Calculated properties

NbSiO4 in Cmmm by SevenNet-0 (machine-learned potential) → volume 10 Å³/atom
Ge3Si in Cm, -1.5% (001) biaxial strain by Tersoff (force field) → volume 21 Å³/atom